First-principles data

1. TiIrCuAl (F$\bar{4}$3m), (110) surface plane, 4.3-Å-thick slab: HISS+SOC (remark: doubtful: it includes the strain energy of another functional's geometry) surface energy 2.0 J/m²
2. Tl2CdGeS4 (I-42m), (001) surface, 16.2 Å film: LDA (remark: doubtful: it includes the strain energy of another functional's geometry) surface energy 1.0 J/m²
3. Ru$_{2}$Co$_{3}$Ni$_{2}$ (R3m), (11$\bar{2}$0) surface plane, 5.1-Å-thick slab: GGA-PBEsol surface energy 2.8 J/m²
4. Ag2Cu7 (Immm), (110) surface, 4.2 Å film: MACE-MPA-0 (machine-learned potential) surface energy 1.1 J/m²
5. Cd3Hg2S2Te3 (R3m), (11-20) surface, 8.8 Å film: GGA-PBEsol surface energy 0.2 J/m²
6. CdHgS2 (Pna21), (100) surface, 10.8 Å film: LDA (remark: doubtful: it includes the strain energy of another functional's geometry) surface energy 0.4 J/m²
7. Zn$_{3}$Se$_{2}$Te (I$\bar{4}$m2), (100) surface plane, 6.1-Å-thick slab: HSE surface energy 0.3 J/m²
8. Nb$_{4}$AlGeC$_{2}$ (P$\bar{6}$m2), (11$\bar{2}$0) surface plane, 4.7-Å-thick slab: r²SCAN+D3(BJ)-ATM surface energy 2.6 J/m²
9. Cs$_{3}$PtO$_{4}$ (I4/mmm), (100) surface plane, 16.8-Å-thick slab: MACE-MPA-0 (machine-learned potential) surface energy 0.4 J/m²
10. Mg$_{2}$ZrO$_{4}$ (C2/m), (010) surface plane, 6.6-Å-thick slab: rigid-ion Morse (force field) surface energy 1.8 J/m²
11. La$_{2}$Rh$_{2}$Pd (P4/mbm), (100) surface plane, 11.0-Å-thick slab: GGA-PBEsol surface energy 1.2 J/m²
12. MgLaSn (I4/mmm), (100) surface plane, 9.1-Å-thick slab: r²SCAN surface energy 1.1 J/m²
13. WRu$_{2}$Ga (P4/mmm), (110) surface plane, 8.4-Å-thick slab: GGA-PBEsol surface energy 2.5 J/m²
14. FeAlGe (P4/nmm), (001) surface plane, 21.9-Å-thick slab: rev-vdW-DF2 (remark: doubtful: it includes the strain energy of another functional's geometry) surface energy 1.6 J/m²
15. InAl$_{3}$Sb$_{4}$ (R3m), (11$\bar{2}$0) surface plane, 8.8-Å-thick slab: r²SCAN surface energy 0.6 J/m²
16. InAl$_{4}$As$_{3}$Sb$_{2}$ (Imm2), (010) surface plane, 4.2-Å-thick slab: GGA-PBEsol surface energy 0.6 J/m²
17. RhCo$_{3}$ (P4/mmm), (110) surface plane, 5.4-Å-thick slab: GGA-PBEsol surface energy 2.8 J/m²
18. Zr$_{6}$PdTe$_{2}$ (P$\bar{6}$2m), (10$\bar{1}$0) surface plane, 20.0-Å-thick slab: r²SCAN surface energy 1.3 J/m²
19. Zn2ZrGe2 (Cmcm), (100) surface, 7.6 Å film: r²SCAN+D3(BJ)-ATM surface energy 1.5 J/m²
20. CdHg$_{2}$Zn$_{2}$Te$_{5}$ (I$\bar{4}$m2), (100) surface plane, 4.5-Å-thick slab: r²SCAN surface energy 0.2 J/m²
21. ScSbSe (P4/nmm), (110) surface plane, 10.7-Å-thick slab: r²SCAN surface energy 0.4 J/m²
22. Ni$_{4}$Au$_{2}$Si$_{7}$ (C2/m), (001) surface plane, 14.9-Å-thick slab: HSE (remark: doubtful: it includes the strain energy of another functional's geometry) surface energy 1.9 J/m²
23. HfZr$_{5}$C$_{4}$ (C2/m), (100) surface plane, 13.9-Å-thick slab: MACE-MPA-0 (machine-learned potential) surface energy 1.6 J/m²
24. Ni$_{8}$SnAs$_{2}$ (P$\bar{1}$), (001) surface plane, 12.0-Å-thick slab: r²SCAN surface energy 1.6 J/m²